Computed values

With DFT-PBEsol, we obtain for CaSeTeZn (R3m) a cell volume per atom of 31.4 Å^3/atom.

Calculations on Mo2Ni (P-3m1) with EAM (force field) (remark: without LO-TO splitting) yield a highest-frequency Γ mode without LO–TO splitting of 204 cm^-1.

Calculations on ordered Hf0.5Zr0.5O2 (P-4m2) with vdW-DF-cx yield a lowest zone-centre optic mode frequency (negative when imaginary) of 101.3 cm^-1.

With DFT-PBE, we obtain for BaPd2PSb (P4mm) an E_form of -0.73 eV atom⁻¹.